r2SCAN+rVV10 gives MnPS4 [C2/m] a volume of 17.9 Å³/atom.

r2SCAN+rVV10 predicts that Sr8ON3 [P63mc] has a volume of 27.3 Å³/atom.

r²SCAN gives K2URuO6 [Fm-3m] a volume of 13.5 Å³/atom.

r²SCAN predicts that KPbVO4 [Pnma] has a volume of 16.1 Å³/atom.